compound	space group	case	functional	remark	result
Ir	Fm-3m	in hydrostatic tension	DFT (r2SCAN)	-	hydrostatic tensile stress at a mean linear strain of 0.8% 8.51 GPa; hydrostatic tensile stress at a mean linear strain of 2% 19.3 GPa; hydrostatic tensile stress at a mean linear strain of 4% 32.9 GPa; hydrostatic tensile stress at a mean linear strain of 6% 42.1 GPa
InGaZnO4 in the amorphous state	-	In atom (bonded to 5 O at 2.07 to 2.18 Å), undefected host, quenched structure no. 7	DFT (r2SCAN)	such values missed their lab check, which had only other elements; a learned potential made the glass	quadrupole coupling constant C_Q of ¹¹⁵In 171 MHz; η (EFG) 0.71
gas-phase reaction MnEt(CO)5 → Mn(CO)5 + Et	-	-	CCSD(T)//PBE0-D3(BJ)	a large T1 diagnostic	enthalpy of bond dissociation at 298 K 196.6 kJ mol⁻¹
N interstitial at the Σ5 (310)[001] symmetric tilt grain boundary in CsCl-type IrAl	-	best interstitial site found, one segregated atom per 0.85 nm² of boundary plane	DFT (r2SCAN)	not checked against measurements	energy change on segregation from an interstitial site in bulk IrAl (negative if energetically favourable) -2.97 eV
unsupported 8-cation-layer Hf0.5Zr0.5O2 (100) slab cleaved from the tetragonal P42/nmc phase	-	indexed with a = 3.6 Å, b = 3.6 Å, c = 5.2 Å, alternating Hf/Zr layers, coverage of 5 H2O per 37 Å² surface cell on each side	r2SCAN+rVV10	not checked against measurements; some molecules are loosely bound and turn easily; sensitive to the arrangement of H	ECoN in cation layer 1 (numbered from the side with the higher vacuum level) 5.9; ECoN in cation layer 2 (numbered from the side with the higher vacuum level) 7.0; ECoN in cation layer 3 (numbered from the side with the higher vacuum level) 6.8; ECoN in cation layer 4 (numbered from the side with the higher vacuum level) 6.8; ECoN in cation layer 5 (numbered from the side with the higher vacuum level) 6.7; ECoN in cation layer 6 (numbered from the side with the higher vacuum level) 6.5
reaction Ni(dmap)* → Ni* + dmap* on Si-terminated NiSi2(111)	-	dmap: 1-dimethylamino-2-propoxide	harmonic transition-state theory on rev-vdW-DF2	this method missed its lab check on barriers; no saddle was found on the path	log10(k1/s⁻¹), forward step, T = 200 °C 8.5; log10(k1/s⁻¹), forward step, T = 300 °C 9.6; log10(k1/s⁻¹), forward step, T = 400 °C 10.4; common logarithm of the rate constant of the back reaction in s⁻¹ per site, at 300 °C and unit coverages 11.0
oxygen-deficient Al-doped rutile TiO2 (2 Ti-site Al and 1 O vacancy in 16 f.u.)	-	lowest arrangement found, (110) film strained 50% of the way to the lattice of SnO2, space group Cm, the ideal rutile cell's axes a ≤ b, single domain at 0 K and fixed strain	r2SCAN+rVV10 with PBEsol's Born charges and ε∞	this method missed its lab check; the rutile cell can't hold a distortion that may lower it; for one orientation of the dopants; the cell is polar, so this may be a frozen ferroelectric's response; undoped rutile TiO2 comes out much too soft	avg. static dielectric constant κ 118; through-thickness static relative permittivity 44.0; εa(0) 115; static relative permittivity along the b axis 115; c-axis static dielectric constant 126
SiCl3I on Si-terminated C54-TiSi2(111)	-	-	detailed balance with unit sticking on optB88-vdW//rev-vdW-DF2	the same calculation in rev-vdW-DF2 missed its lab check on binding energies	log10 of the desorption rate constant in s⁻¹ at 200 °C 11.2; log10 of the desorption rate constant in s⁻¹ at 300 °C 12.1; log10 of the desorption rate constant in s⁻¹ at 400 °C 12.6
alpha-quartz SiO2	P3221, No. 154	Ge atom occupying a Si lattice site, charge -1, spin 1/2, about C1 symmetry, nucleus: O with 1 Si at 1.59 Å and 1 Ge at 1.80 Å, 1.8 Å from the atom with the most spin	hybrid DFT (HSE06)	a lower, rearranged state exists	atomic p spin population ρp (PAW sphere) 0.020 electrons
gas-phase dissociative ionization e⁻ + Hhfac → hfac + H⁺ + 2 e⁻	-	parent molecule: hexafluoroacetylacetone (enol), hfac: the neutral radical of the hexafluoroacetylacetonato ligand	B2GP-PLYP-D3(BJ)//ωB97X-D3(BJ)	this method's mean absolute error is over its lab check's limit	thermochemical threshold Eth(0 K) 17.83 eV
polar Pca2₁ Hf0.5Zr0.5O2 containing Tb on 12.5% of cation sites together with compensating O-site vacancies on 3.12% of O sites	-	σ = 0, single SQS configuration, Hf14Zr14Tb4O62	DFT (PBEsol)	not checked against measurements	direction-averaged optical permittivity 5.16
gaseous TiOF2⁻	-	doublet, anion of: difluorooxotitanium	ωB97X-D3(BJ)	-	d(Ti–O) 1.661 angstrom; Ti–F distance (center to ligand) 1.887 angstrom; angle subtended at Ti by two F atoms 120 deg; θ_F-Ti-O 120 deg